First-principles data

Within PBEsol on r²SCAN+rVV10 geometries, a t-Hf0.5Zr0.5O2 (101) slab in vacuum (P42/nmc, 6 cation layers) (indexed on a 3.6 × 3.6 × 5.2 Å cell, Hf and Zr in alternate planes, bare, doped with 1 Ta for Hf and 1 N for O per 45 Å² cell, dopants in the second cation layer) (remark: the same calculation in r2SCAN+rVV10 missed its lab check; the doped film is only metastable; the doped film is only metastable with the dopants in the middle) is found to have a segregation energy from the film's middle (negative if favorable) of -0.290 eV per Ta.

a free-standing (100) slab of polar orthorhombic (Pca21) HfO2 with 6 cation layers (polar axis along c, 1×2 cell, no passivation, 1 Hf replaced by Ta and 1 O replaced by N per 51 Å² cell, dopants in the second cation layer from the surface) was studied in LDA on r²SCAN+rVV10 geometries (remark: the same calculation in r2SCAN+rVV10 missed its lab check; the doped film is only metastable; the doped film is only metastable with the dopants in the middle), where its segregation energy from the film's middle (negative if favorable) equals -0.210 eV per Ta.